## NiSi$_2$(110)/hexagonal MoTe$_2$(0001)
r²SCAN+rVV10 with HSE06 band edges results
remark: this method failed a lab check: a barrier's change between two metals on one substrate
E$_c$ − E$_F$ at the interface: 0.56 eV
E$_F$ − E$_v$ at the interface: 0.65 eV

## GaAs–a-Nb$_{0.9}$Ti$_{0.1}$O$_{2.45}$ interface
r²SCAN with hybrid band edges results
remark: a learned potential made the glass; this method failed its lab check
electron barrier height: 0.501 eV
hole barrier height: 3.669 eV

## B in place of Si at the interface of Mo(110) on 4H-SiC(0001), 1.22×10¹⁴ per cm²
HSE06 results
remark: the cell has a built-in field; a lone dopant may differ; an idealized interface; the same calculation in r2SCAN failed its lab check on Si and Ge
electron SBH: 1.80 eV
hole barrier height: 1.34 eV

## V$_5$Si$_3$/diamond(111) interface
r²SCAN with HSE06 band edges results
remark: this method failed its lab check
E$_c$ − E$_F$ at the interface: 3.72 eV
E$_F$ − E$_v$ at the interface: 1.58 eV

## Hf(0001)/BaCu$_2$O$_2$(100)
r²SCAN+rVV10 with HSE06 band edges results
remark: this method failed a lab check: a barrier's change between two metals on one substrate
E$_c$ − E$_F$ at the interface: 0.40 eV
E$_F$ − E$_v$ at the interface: 2.19 eV

## TiSi$_2$(010) (Cmcm)/BiGaO$_3$(100)
r²SCAN+rVV10 with HSE06 band edges results
remark: this method failed a lab check: a barrier's change between two metals on one substrate
E$_c$ − E$_F$ at the interface: 0.60 eV
E$_F$ − E$_v$ at the interface: 2.34 eV

## Mg2La on 4H-SiC(0001)
r²SCAN with HSE06 band edges results
remark: this method failed its lab check
E$_c$ − E$_F$ at the interface: 1.13 eV
E$_F$ − E$_v$ at the interface: 2.00 eV

## AuSn$_4$(010)/ZnF$_2$(110)
r²SCAN+rVV10 with HSE06 band edges results
remark: this method failed a lab check: a barrier's change between two metals on one substrate
E$_c$ − E$_F$ at the interface: 0.95 eV
E$_F$ − E$_v$ at the interface: 5.20 eV

## Lu$_5$Si$_3$/GaN(0001) interface
r²SCAN with HSE06 band edges results
remark: this method failed its lab check
E$_c$ − E$_F$ at the interface: 0.44 eV
E$_F$ − E$_v$ at the interface: 2.71 eV

## TaB$_2$(10$\bar{1}$1)/CsAu(110)
r²SCAN+rVV10 with HSE06 band edges results
remark: this method failed a lab check: a barrier's change between two metals on one substrate
E$_c$ − E$_F$ at the interface: 0.13 eV
E$_F$ − E$_v$ at the interface: 0.94 eV

## Zr$_2$Si/Si(111) interface, with segregated Cl
r²SCAN with HSE06 band edges results
remark: this method failed its lab check
E$_c$ − E$_F$ at the interface: 0.36 eV
E$_F$ − E$_v$ at the interface: 0.75 eV

## Mo(110)–BeO(10$\bar{1}$0) interface
r²SCAN+rVV10 with HSE06 band edges results
E$_c$ − E$_F$ at the interface: 5.09 eV